Calculated properties

* Ru on Cu(111)-supported pseudomorphic bilayer Ni (one adatom): r2SCAN+rVV10 (remark: this method missed its lab check on metal adatoms; the added element's arrangement is assumed) adsorption energy relative to the free atom (negative = bound) -4.591 eV
* single adatom of Co on the Ta(110) substrate capped with one pseudomorphic Ti layer: GGA-PBEsol (remark: the same calculation in r2SCAN+rVV10 missed its lab check on metal adatoms; functionals disagree on its spin; the added element's arrangement is assumed) adsorption energy relative to the free atom (negative = bound) -5.515 eV